Simulation summary

GeSi5 (100) surface in Imm2, no. 44, d_slab = 7.8 Å, hydrogen termination | DFT-HSE06 (remark: doubtful: the k-mesh, or the interpolation on it, may be too coarse) | EA 3.22 eV
PbSnSe2 in R-3m, no. 166 | DFT-PBEsol | calculated E_LUMO − E_HOMO 0.062 eV
AgCuIn4 in I422, Mg substituting for Ag, 1 in 4 | DFT-PBE | substitution energy E_sub 0.03 eV
InAl3 (110) surface in Pmmm, no. 47, 9.6 Å thin film | DFT (LDA) (remark: doubtful: it includes the strain energy of another functional's geometry) | surface energy γ 0.66 J/m2
CdAlGaSe4 in I-4, no. 82 | PBEsol+D3 | calculated E_gap 1.63 eV
Zr2N (100) surface in P42/mnm, no. 136, 13.4 Å thin film | DFT-PBEsol | average nearest-neighbor distance ⟨d_NN⟩ 2.228 Å | distance between the top and bottom atomic planes of the slab 12.41 Å | shortest interatomic distance 2.126 Å
O3-NaScO2 (11-20) surface, 4.7 Å thin film | DFT-PBEsol | ionization potential (IP) 4.30 eV
HfTiSi4 (010) surface in Amm2, no. 38, 5.4 Å thin film | DFT-PBE | E_vac − E_F 4.49 eV
Al2Cu (100) surface in C2/m, no. 12, 8.0 Å thin film | DFT-PBEsol | density of states within about 0.2 eV of the Fermi energy 0.395 states/eV per atom
In2GaAlO6 in P-6m2, Ti substituting for In, 1 in 6 | DFT-PBE | cell parameter a 3.325 Å | unit-cell edge length c 11.97 Å | doped-site bond distance d_avg, averaged over the 6 nearest neighbours 2.084 Å | volume change per atom -1.547 %
Sr2HfTiO6 in I4/m, no. 87, neutral vacancy on the Ti sublattice (VTi), 40-site supercell, all Δμ = 0 relative to the elemental phases | DFT-PBEsol | formation enthalpy 16.22 eV
KBe2BO3F2 in R32, no. 155, neutral vacancy on the F sublattice (VF), 36 atoms per supercell | DFT-PBE | total magnetic moment per cell 1 μ_B | max. atomic spin moment m_s 0.067 μ_B
InAl2N3 in Cmc21, no. 36, Mg atom occupying an Al lattice site (MgAl) (site 2 of 2), substitution level 1/8 | DFT (LDA) | cell parameter a 3.206 Å | unit cell dimension b 16.95 Å | unit-cell edge length c 5.260 Å | doped-site bond distance d_avg, averaged over the 4 nearest neighbours 2.042 Å | volume change per atom 1.765 %
fcc indium, substitutional Hg dopant (HgIn), substitution level 1/27 | PET-OMAD-S (machine-learned potential) | substitution energy E_sub 0.00 eV
LiAuTe in Fddd, no. 70 | DFT-r2SCAN | cell parameter a 10.16 Å | unit cell dimension b 10.68 Å
Mg3Cd2Zn3S8 in Cmm2, no. 35 | DFT-r2SCAN | electron effective mass 0.22 mₑ
Ti3TaNb2C6 in P2/m | DFT-r2SCAN | crystal density 7.518 g cm⁻³ | average nearest-neighbor distance ⟨d_NN⟩ 2.178 Å | cell parameter a 5.396 Å | unit cell dimension b 3.120 Å | unit-cell edge length c 7.640 Å | cell angle beta (conventional cell) 90.08 degrees
Ge2N2O (010) surface in Cmc21, no. 36, 11.7 Å thin film | PBE+D3(BJ) | calculated E_gap 1.79 eV
Ge6Si in C2/m, neutral Si vacancy, 56-atom cell | DFT-PBE | calculated E_LUMO − E_HOMO 0.000 eV
Co in Fd-3m, Rh substituting for Co (16-fold site), 1 in 24 | SevenNet-0 (machine-learned potential) | substitution energy E_sub -0.21 eV
WMo3S5Se3 in Cm, no. 8, Sb atom occupying a Mo lattice site (SbMo) (site 1 of 3), substitution level 1/6 | PBE+D3(BJ) | total magnetic moment per cell 1 μ_B | max. atomic spin moment m_s 0.178 μ_B
TiMo2 (010) surface in Fmmm, no. 69, 9.1 Å thin film | PET-OMAD-S (machine-learned potential) | surface energy γ 2.52 J/m2
PtCu3 (010) surface in C2/m, no. 12, 6.8 Å thin film | DFT-PBEsol | density of states within about 0.2 eV of the Fermi energy 0.413 states/eV per atom
spinel MgIn2O4 in Fd-3m | DFT-PBEsol | calculated E_gap 1.92 eV